{"compound": "GeSiO4(001) surface", "space_group": "P2/c", "system": "thickness t = 4.7 Å", "method": "GGA-PBE", "ionisation energy [eV]": 7.83}
{"compound": "Ge4S3Se5", "space_group": "C2", "system": "(100) surface, 15.3 Å film", "method": "GGA-PBE", "electron affinity [eV]": 4.35}